First-principles data

* rock-salt magnesium monoxide, substitutional Cu on the Mg site (Cu(Mg)), charge +1, spin 1, about Oh symmetry, nucleus: Mg with 6 O at 2.08 to 2.11 Å, 2.98 Å from the atom with the most spin, mean of 12 alike: HSE06 hybrid DFT (remark: the isotropic part lacks core polarization) isotropic ²⁵Mg hyperfine coupling a 0.44 MHz, axial ²⁵Mg hyperfine coupling b (A∥ = a + 2b) -0.12 MHz
* monoclinic hafnium(IV) oxide, H–W complex (H(i)–W(Hf)), net spin 1 μB at charge 0 and 2 μB at charge -1: r2SCAN meta-GGA (remark: the host also self-traps holes; such energies were too low in their lab check) vertical emission energy if radiative (hole capture at charge -1) 2.69 eV